Computed values

Compound  Space group  Method  Formation energy [eV per atom]
Zn2GeSiAs4  I-4  HSE06  -0.25
trigonal RbAu$_3$Se$_2$  No. 164  rev-vdW-DF2  -0.39